Computed values

With CCSD(T)//ωB97X-D3(BJ), we obtain for the gas-phase ion-pair formation e⁻ + PhOMe → Ph⁻ + OCH3⁺ (rearranged) + e⁻ (parent molecule: anisole) (remark: not checked against measurements) a thermodynamic energy threshold E_thr at 0 K of 10.36 eV. With r²SCAN-D4//ωB97X-D3(BJ), we obtain for the gas-phase dissociative electron attachment e⁻ + SiMe3(OEt) → SiMe2(OEt)⁻ + CH3 (remark: not checked against measurements) a thermodynamic energy threshold E_thr at 0 K of 2.86 eV. Calculations on the gas-phase dissociative electron attachment e⁻ + ZrCp(NMe2) → Zr(NMe2)⁻ + Cp with r²SCAN-D4//ωB97X-D3(BJ) (remark: not checked against measurements) yield a thermodynamic energy threshold E_thr at 0 K of 3.90 eV. With r²SCAN-D4//ωB97X-D3(BJ), we obtain for the gas-phase dissociative electron attachment e⁻ + BMe2(OCH2CF3) → BMe(OCH2CF3)⁻ + CH3 (remark: not checked against measurements) a thermodynamic energy threshold E_thr at 0 K of 3.74 eV.